{"compound": "Ru(0001) with a (2×2) O adlayer at quarter-monolayer coverage in hcp hollows", "system": "band of the antisymmetric deformation of CH3 bonded to Si (mixed with the antisymmetric deformation of CH3 bonded to N; umbrella of CH3 bonded to N; 7 modes per cell) at the reacting site after the step SiMe3(NMe2) → SiMe3* + NMe2*, cell area 1.0 nm²", "method": "rev-vdW-DF2", "remark": "such values missed their lab check in r2SCAN+rVV10; the product may have lower forms", "mean harmonic wavenumber weighted by IR intensity [cm-1]": 1401}
{"compound": "Cu at the Σ9 (114)[1-10] symmetric tilt boundary in face-centred cubic Rh", "system": "replacing Rh, 0.82 solute atoms per nm²", "method": "PBEsol + Landauer transport", "remark": "the same calculation in r2SCAN missed its lab check on pure metals' clean boundaries; may not be converged", "solute-induced increase in specific grain boundary resistance [fΩ m²]": 0.023, "areal resistance [fΩ m²]": 0.441, "mean probability of electron backscattering at the interface [%]": 51.0, "G/A (Landauer) [×10¹⁵ S/m²]": 1.155}
{"compound": "4H-SiC(11-20) with 7.5 HF nm⁻² adsorbed on the initially clean surface", "system": "removal of one surface atom as SiF4(g), 1.07 nm² surface cell", "method": "HSE06//r2SCAN+rVV10", "remark": "not checked against measurements; an upper bound", "lowest removal energy found among the sites, with any ligands supplied by the surface [eV]": 9.60}
{"compound": "Ge", "system": "oxygen interstitial paired with substitutional boron, at the measured lattice, charge -1, C1 but nearly Cs symmetry, local vibrational mode: the highest of 5, shared by the defect's O and B", "method": "HSE06", "harmonic wavenumber for a supercell of 64 lattice sites with single-k-point sampling [cm-1]": 1171}
{"compound": "unpassivated (110) face of rutile-structured GeO2", "system": "ordered monolayer of the thiol C10H5F17S (R-SH → RS* + H*, R = 1H,1H,2H,2H-perfluorodecyl, H* on a surface anion), 3.74 molecules per square nanometre, with 2 in the computational cell", "method": "rev-vdW-DF2", "remark": "not checked against measurements; sensitive to the slab's thickness", "ΔE_rxn per molecule (vs uncoated surface + gas, negative if favourable) [eV]": -1.85, "monolayer formation energy per unit area from the uncoated surface and the gas (negative if favourable) [eV/nm²]": -6.9}
{"compound": "aqueous species Ce(C4H5O6)(H2O)6²⁺", "system": "square antiprismatic, doublet, ligand bound by 1 alcohol OH and 1 carboxyl O, protonated at alcohol O, carboxyl O and coordinated alcohol O; ligand, in any protonation state: L-tartrate", "method": "B3LYP-D4/C-PCM with 12 explicit outer waters", "mean Ce–O_carboxyl distance [angstrom]": 2.465, "average Ce–alcohol OH distance [angstrom]": 2.552, "average cerium–water bond length [angstrom]": 2.587, "nHB donated to outer-shell waters": 13, "H-bond count with outer waters (solute as acceptor)": 7}
{"compound": "amorphous HfSiO4", "system": "reaction Hf-O + H2S → Hf-SH + H-O of one molecule with one Hf-O bond, at one 2.06 Å bond picked as typical, with the attacked Hf bonded to 6 O, and the leaving O to 3 Hf at angles of 111° and 115° to the bond", "method": "r2SCAN+rVV10", "remark": "this method missed its lab check on reaction energies; a learned potential made the glass; other bonds change too; the search is unsure in glasses with a metal; the attacked bond doesn't fully break", "Gibbs free energy of reaction at 25 °C with each gas at 1 bar [eV]": 1.59, "Gibbs free energy of reaction at 400 °C with each gas at 1 bar [eV]": 2.25, "Gibbs free energy of reaction at 900 °C with each gas at 1 bar [eV]": 3.09}
{"compound": "Si", "system": "substitutional gallium paired with substitutional gold, charge +1, spin 1/2, about Cs symmetry, nucleus: Si with 3 Si at 2.33 to 2.37 Å and 1 Au at 2.44 Å, 4.09 Å from the atom with the most spin, mean of 2 alike", "method": "PBEsol on HSE06 geometries", "remark": "rough, as it's sensitive to the k-mesh; the isotropic part lacks core polarization", "²⁹Si isotropic hyperfine coupling constant [MHz]": -13.9, "A_dip(²⁹Si) (A∥ = A_iso + 2A_dip) [MHz]": -6.72}
{"compound": "GaAs", "system": "substitutional tungsten on the gallium site, charge -1, atom: W with 4 As at 2.42 to 2.43 Å, part of the defect", "method": "HSE06 ΔSCF on r2SCAN geometries", "remark": "such values missed their lab check, which had only other elements; one k-point can split like atoms by about 0.3 eV", "ΔEB(W 4f) relative to W_i (q = 0) [eV]": -0.31}
{"compound": "an extra Nb atom in amorphous W50Si20N30", "system": "relaxed from the largest voids, mean over sites", "method": "RPBE on r2SCAN geometries", "remark": "the same calculation in r2SCAN missed its lab check; a learned potential made the glass; single hops understate the barrier to diffusion", "lowest single-hop migration barrier [eV]": 1.82}
{"compound": "non-crystalline In-Ga oxide of metal composition In:Ga = 1:2", "system": "In atom (bonded to 5 O; 2.63 Å from the defect) at interstitial H (charge -1; as a hydroxyl; nearest metals Ga at 2.4 Å, Ga at 2.4 Å, Ga at 2.5 Å, In at 2.6 Å and Ga at 3.1 Å)", "method": "HSE06 on r2SCAN geometries", "remark": "such values missed their lab check, which had only other elements; a learned potential made the glass; metals trap two of the electrons, and in HSE06 such forms are almost never as stable as charge +1; includes a lasting rearrangement of the glass", "nuclear quadrupole interaction constant C_Q(¹¹⁵In) [MHz]": 80}
{"compound": "non-crystalline In-Ga oxide of metal composition In:Ga = 1:1", "system": "O atom (bonded to 3 In and 1 Ga; 3.24 Å from the defect) at an O vacancy (charge 0; the missing O was bonded to 2 In and 2 Ga; nearest metals Ga at 1.3 Å, In at 1.9 Å, In at 2.2 Å, Ga at 2.6 Å and Ga at 3.6 Å)", "method": "HSE06 on r2SCAN geometries", "remark": "such values missed their lab check; a learned potential made the glass", "¹⁷O QCC (C_Q) [MHz]": 1.86}
{"compound": "wet-etch step in which HF in water breaks the Sc-O bond of the Sc2O3 cluster model ScF2(H2O)-OSc(OH)2(H2O)", "system": "3 extra explicit H2O, [etchant] = 1 M, incoming ligand coordinates to the metal first", "method": "LC-ωPBE-D3(BJ)/SMD//B3LYP-D4", "remark": "this method missed its lab check; the metal has fewer neighbors than in many solids, so may react far more easily than its film; the metal may hold too few waters; ωB97M-V's barriers on metals are below measured ones; forms with a further bridge, which can be much lower, were left out", "Gibbs energy of activation at 25 °C taken as the largest increase from the reactants or any preceding minimum [kJ/mol]": 42.3, "common logarithm of the transition-state theory (TST) rate per bond per second in 1 molar etchant at 25 °C": 5.4}
{"compound": "reaction Ti(N(CH3)2)3(Cp)* → Ti(CH3NCH2)(N(CH3)2)2(Cp)* + H* on Si-terminated C54-TiSi2(111) precovered with 2.8 (Cp) per nm²", "system": "surface cell area 1.82 nm²", "method": "optB88-vdW//rev-vdW-DF2", "remark": "the same calculation in rev-vdW-DF2 missed its lab check on clean surfaces' barriers; it binds differently on the clean surface", "transition-state energy relative to that on the clean surface, both referenced to the gas phase [eV]": 0.25}
{"compound": "amorphous indium gallium zinc oxide with an atomic ratio of In:Ga:Zn = 1:3:2", "system": "O atom (neighbours Ga at 1.86 Å (which has 4 O), Ga at 1.92 Å (4 O), In at 2.12 Å (5 O); 2.67 Å from the defect) at an O vacancy holding one H (charge +1; as H on metal; the missing O was bonded to 2 In, 1 Ga and 1 Zn; nearest metals In at 2.0 Å, Zn at 2.1 Å, In at 2.4 Å, Ga at 3.0 Å and Ga at 3.3 Å)", "method": "LAK ΔSCF on r2SCAN geometries", "remark": "not checked against measurements; a learned potential made the glass; without the cell's charged background, about 0.2 eV higher per unit of positive charge", "O 1s core-level binding energy shift relative to the O average in the defect-free film [eV]": 0.68}
{"compound": "aqueous cleavage of the Sn-O bond of Sn(OH)3-OGa(OH)2(H2O) (a cluster model of an oxide of In, Ga, Zn or Sn, such as IGZO or ITO) by H2O2 (keeping its O-O bond)", "system": "3 extra explicit H2O, [etchant] = 1 M, incoming ligand coordinates to the metal first", "method": "ωB97M-V/SMD//B3LYP-D4", "remark": "this method missed its lab check; includes the metal's uptake of water; the metal may hold too few waters; forms with a further bridge, which can be much lower, were left out", "relative electronic energy of TS1 (Sn–O bond forming, separated reactants = 0) [kJ/mol]": -122.4, "electronic energy of intermediate I1 (bond retained, non-aqua ligand newly attached to the metal) measured from the separated-reactant limit [kJ/mol]": -139.4, "electronic energy change from the isolated reactants to transition state 2 (hydrogen transfer) [kJ/mol]": -128.2}
{"compound": "an O vacancy near the interface of amorphous SiO2 on monolayer MoS2", "system": "4.0 Å into the amorphous SiO2 from interface 2, at a site bonded to 2 Si", "method": "HSE06+D3(BJ)", "remark": "one site in one model; shallow levels aren't counted", "most stable charge state from VBM to CBM of ML MoS2 [e]": 0.00}
{"compound": "InP", "system": "migration of the helium interstitial, path: the lowest for long-range travel, charge 0", "method": "r2SCAN", "remark": "a rival form or path lies close; this method missed its lab check", "migration volume (positive if pressure raises the barrier) [Å³]": 2.5, "slope of migration energy vs. tensile biaxial strain in the (001) plane [meV/%]": -10, "lowest (signed) strain coefficient of the migration energy among orientations, under uniaxial tension along [110] [meV/%]": -19, "largest (most positive) strain coefficient of the migration energy among orientations, under uniaxial tension along [110] [meV/%]": 9}
{"compound": "clean TiN(100) surface", "system": "ordered monolayer of the phosphonic acid C6H6F9O3P (R-PO(OH)2 → RPO3H* + ½ H2, R = 1H,1H,2H,2H-perfluorohexyl), 3.2 molecules per square nanometre, with 2 in the computational cell", "method": "r2SCAN+rVV10 on rev-vdW-DF2 geometries", "remark": "this kind of calculation missed its lab check; such changes were mostly too negative", "work function change upon coating [eV]": 1.67}
{"compound": "non-crystalline Ga-Zn oxide of metal composition Ga:Zn = 2:1", "system": "Ga atom (bonded to 4 O; 2.92 Å from the defect) at interstitial H (charge -1; as a hydroxyl; nearest metals Ga at 2.4 Å, Ga at 2.6 Å, Ga at 2.8 Å, Ga at 2.9 Å and Ga at 3.1 Å)", "method": "LAK on r2SCAN geometries", "remark": "such values missed their lab check; a learned potential made the glass; metals trap two of the electrons; the sign means little, as η is near 1", "⁷¹Ga quadrupole coupling constant (C_Q) [MHz]": 14.3}
{"compound": "gas-phase protolysis TaH3Cp2 + CH3SH → TaH3(CH3S)Cp + CpH", "method": "transition-state theory with Eckart tunneling on ωB97M-V//ωB97X-D3(BJ)", "remark": "this method missed its lab check on rates; part of the path wasn't followed, so the barrier may be higher", "decadic logarithm of the reaction rate constant in cm³ per molecule per second at 100 °C in the high-pressure limit": -39.2, "decadic logarithm of the reaction rate constant in cm³ per molecule per second at 200 °C in the high-pressure limit": -33.9, "decadic logarithm of the reaction rate constant in cm³ per molecule per second at 300 °C in the high-pressure limit": -30.4, "decadic logarithm of the reaction rate constant in cm³ per molecule per second at 400 °C in the high-pressure limit": -28.0}
{"compound": "initially clean (1-102) facet of α-phase Al2O3 with HF adsorbed to a surface density of 4.1 × 10¹⁴ molecules/cm²", "system": "reaction HF(g) → HF(surface, split or whole), 1.22 nm² surface cell", "method": "r2SCAN+rVV10", "remark": "not checked against measurements", "coverage-averaged reaction energy, 0 → this coverage [eV]": -2.31, "average reaction energy from 1.6 per nm² to this coverage [eV]": -2.31}
{"compound": "Si2N2O", "space_group": "Cmc21", "system": "Fe on Si's site, net spin 3 μB at charge +1 and 4 μB at charge 0", "method": "DD-r2SCAN", "remark": "the spin is unsure", "(+1/0) defect level above the top of the valence band [eV]": 1.05, "(+1/0) defect level below the bottom of the conduction band [eV]": 6.99}
{"compound": "polar orthorhombic (Pca21) HfO2 with Gd on 6.25% of the cation sites and compensating vacancies on 1.56% of the O sites", "system": "(001) film, 0% biaxial strain, one Hf30Gd2O63 SQS, lowest-barrier unconstrained switching path found, 32 f.u.", "method": "r2SCAN+rVV10", "remark": "4f levels left out", "V/N_cation at the transition state [Å³]": 33.66, "calculated energy gap (at the transition state) [eV]": 4.15}